crystal	case	method	nearest-neighbour Pb–S distance, charge state 0 [Å]	off-centre displacement of the Pb atom at charge 0 [Å]	nearest-neighbour Pb–S distance, charge state -1 [Å]	off-centre displacement of the Pb atom at charge -1 [Å]	nearest-neighbour Pb–S distance, charge state -2 [Å]	off-centre displacement of the Pb atom at charge -2 [Å]
2H-MoS2	Pb_Mo defect	DD-RSH-CAM	2.59	0.05	2.56	0.07	2.56	0.08